Simulation summary

r2SCAN predicts that ZrTiMo in Imma has a computed E$_{g}$ of 0.0 eV.

r2SCAN gives YAg$_{2}$Sn$_{2}$ in I4/mmm (remark: metallic, and in good metals electrons carry most of the heat) a B/G ratio of 3.14, a v$_{l}$ of 3.74 km/s, a transverse speed of sound of 1.77 km/s, an average sound velocity of 1.99 km/s, a Debye temperature (Θ$_{D}$) of 207 K and a κ$_{min}$ of 0.50 W/m-K.